When PtAu2 intermetallic (#164) is calculated with CHGNet 0.3.0 (machine-learned potential), the lowest zone-centre optic mode frequency (negative when imaginary) is 22.56 1/cm.
When AgCd2InS4 (I-42m) (at 6 GPa) is calculated with GGA-PBEsol, the lowest zone-centre optic mode frequency (negative when imaginary) is 18.37 1/cm.
When Mn2CoAl (F-43m) (+4.5% shear strain between [110] and [001]) is calculated with GGA-PBEsol (remark: doubtful), the lowest zone-centre optic mode frequency (negative when imaginary) is 242.6 1/cm.
When the strontium bromide SrBr2 (#225) (on the lattice of BaBr2) is calculated with revPBE0, the lowest zone-centre optic mode frequency (negative when imaginary) is 54.43 1/cm.